{"formula": "BiHfTaS6", "sg": "R3, rhombohedral", "xc": "r²SCAN+rVV10", "theoretical difference between the minimum direct gap and the fundamental band gap of the freestanding monolayer [eV]": 0.12, "depth of the highest occupied state below the vacuum level in an isolated layer [eV]": 6.60, "ΔE_vac across an isolated layer [eV]": 0.00, "theoretical band gap shift of the free-standing single layer relative to the bulk [eV]": 0.33, "isolated-layer net areal moment density m/A [μB per nm²]": 0}
{"formula": "KLuP2S6", "sg": "Fdd2", "xc": "r²SCAN", "formation enthalpy [eV atom⁻¹]": -1.08}
{"formula": "Tl2MnCrCl6", "sg": "P21/c", "xc": "r²SCAN+U", "average volume per atom [Å3/atom]": 25.4}
{"formula": "CsSnPO4", "sg": "P-1, triclinic", "xc": "r²SCAN", "theoretical minimum direct band gap [eV]": 4.20}
{"formula": "YHCl2", "sg": "P6_3/mmc, hexagonal", "xc": "rev-vdW-DF2", "average volume per atom [Å3/atom]": 19.5}
{"formula": "4H-BaRuO3", "case": "double counting: following, kelvin: 600", "xc": "PBEsol+DMFT at 600 K, paramagnetic", "gap in the paramagnetic DMFT spectral function [eV]": 0.0, "DMFT mass enhancement": 1.9, "electronic specific heat coefficient γ per formula unit from dynamical mean-field theory [mJ/(mol K²)]": 21.1, "maximum persistent local magnetic moment along one axis in the paramagnetic state (DMFT) [μ_B]": 0.8, "largest DMFT instantaneous on-site magnetic moment (z component) [μ_B]": 1.73}
{"formula": "KMn2F6", "sg": "Cm, monoclinic", "xc": "r²SCAN+U", "average volume per atom [Å3/atom]": 16.7}
{"formula": "Na2Y3CuGe3", "sg": "Amm2, orthorhombic", "xc": "r²SCAN", "total magnetic moment per atom [Bohr magnetons per atom]": 0.00}